- Al<sub>3</sub>Y (P6<sub>3</sub>/mmc), V<sub>Y</sub> defect: PBEsol + defect scattering theory (remark: not checked against measurements) residual resistivity in the dilute limit (averaged over directions) 32.6 μΩ cm per at.%